Simulation summary

With HSEsol, we obtain for C substituting for N (site 1 of 3) in Ga5AlN6 (space group P31m) (16.7% C) a computed maximum gap around the Fermi energy of 2.917 eV and a computed occupied-unoccupied gap of 0.000 eV. Calculations on Mg3ZnTe4 (space group P-43m) with PET-OMat-S (machine-learned potential) yield an average volume per atom of 33.3 Å3/atom.